crystal & system & theory & remark & Al 2p XPS chemical shift relative to the defect-free host [eV] & Al 2p initial-state CLS vs. defect-free bulk [eV] & ΔE$_B$(Al 2p) due to final-state effects (vs. the pristine host) [eV] \\
\hline
sapphire (Al$_2$O$_3$) & C atom occupying an O lattice site, charge +2, atom: Al with 5 O at 1.78 to 2.01 Å and 1 C at 2.06 Å, 2.0 Å from the defect & r²SCAN ΔSCF & such values missed their lab check, which had only other elements & 0.74 & 0.93 & -0.19 \\